Ga dangling bond back-bonded to three N atoms near the interface of SiO2 on the polar faces of GaN, 0.7 Å into the GaN from interface 1, the Ga face, (0001), of GaN against SiO2, total charge 0, reaction: among the atoms of Ga• + H2S, a step that breaks Ga-O, Ga-O and S-H and forms Ga-H and Ga-S by LC-ωPBE (remark: one path at one site in one model; not checked against measurements) → initial-state energy on the reaction path, measured from the bare neutral dangling bond and isolated H2S 0.88 eV, FS energy referenced to the separated reactants, neutral dangling bond and gas-phase H2S -0.47 eV
Si dangling bond back-bonded to three O atoms near the interface of SiO2 on Si0.5Ge0.5(001) strained to Si, 3.6 Å into the amorphous SiO2 from interface 2, total charge 0, reaction: Si• + H2S → Si-SH + H by r2SCAN (remark: one path at one site in one model; an end point may not be fully relaxed; not checked against measurements) → initial-state energy on the reaction path, measured from the bare neutral dangling bond and isolated H2S -0.14 eV, energy of the transition state with respect to the neutral dangling bond plus free H2S 0.01 eV, FS energy referenced to the separated reactants, neutral dangling bond and gas-phase H2S -0.03 eV